We ran r2SCAN on HSE06 geometries on Sr at the Ga position in wurtzite GaN (charge +1, spin 1, about Cs symmetry, nucleus: Ga with 4 N at 1.91 to 1.99 Å, 1.99 Å from the atom with the most spin, mean of 2 alike) and found that its quadrupole coupling eQVzz/h of ⁶⁹Ga is 23.2 MHz and its net spin on the atom (in its Voronoi cell) is -0.006 electrons. We ran DD-PBE0 on HSE06 geometries on a defect pair of N at the O position and Zn at the Ga position in beta-Ga₂O₃ (charge +2, spin 1, on the Ga site with 4 O at a mean 1.84 Å and the O site with 3 Ga at a mean 1.91 Å, about C1 symmetry, nucleus: Ga with 5 O at 1.89 to 2.05 Å, 3.05 Å from the atom with the most spin) (remark: the ground state is unsure) and found that its quadrupole coupling eQVzz/h of ⁶⁹Ga is 28.3 MHz and its net spin on the atom (in its Voronoi cell) is 0.008 electrons.